r2SCAN run on zinc-blende AlAs in F-43m, Be on Al's site next to interstitial H, charge 0 (remark: such values missed their lab check, which had only other elements; one k-point can split like atoms by about 0.3 eV) finished: initial-state Al 2p binding-energy shift from the perfect crystal (mean over 3 atoms 3.8 Å from the defect's centre) = 0.06 eV, initial-state Al 2p binding-energy shift from the perfect crystal (mean over 4 atoms 4.0 Å from the defect's centre) = -0.01 eV, initial-state Al 2p binding-energy shift from the perfect crystal (mean over 3 atoms 4.3 Å from the defect's centre) = -0.07 eV
r2SCAN run on sapphire (Al2O3), zirconium–gallium defect pair (ZrAl–GaAl), net charge -1 e (remark: such values missed their lab check, which had only other elements) finished: initial-state Al 2p binding-energy shift from the perfect crystal (mean over 2 atoms 2.9 Å from the defect's centre) = -0.46 eV, initial-state Al 2p binding-energy shift from the perfect crystal (mean over 3 atoms 3.1 Å from the defect's centre) = -0.65 eV